{"formula": "GaSb with 40% AlSb, doped with 10^18.2 cm⁻³ Be, grown at 400 °C with anion share 0.85 and 10^−3 bar of hydrogen, annealed at 350 °C", "xc": "Our DFT code (r2SCAN)", "remark": "an upper limit", "log10 of the compensating charge per cm³": 12}
{"formula": "Ge, doped with 10^19.5 cm⁻³ Ga, grown at 900 °C", "xc": "VASP (PBEsol with hybrid band edges)", "remark": "in holes, at the solubility limit", "log10 of the doping limit per cm³": 20.67}
{"formula": "V7W3Si6", "sg": "P-62m", "xc": "r2SCAN", "formation energy [eV/atom]": -0.50}
{"formula": "SrMo2N3", "sg": "P-6m2", "xc": "r2SCAN+rVV10", "net magnetic moment [μB/atom]": 0.00}